Simulation summary

Crystal; Symmetry; System; Method; Result
Ti₂PtSe₂Te₄; P3m1, #156; -3% strain applied along the [112̄0] axis; rev-vdW-DF2; "DOS near E_F (about ±0.2 eV) 0.498 states/eV per atom; total energy per atom referenced to zero strain 4.399 meV atom⁻¹; uniaxial stress (tension positive) -1.944 GPa"
Ge₇Si; Cm, #8; -; GFN1-xTB (tight binding); DOS near E_F (about ±0.2 eV) 0.042 states/eV per atom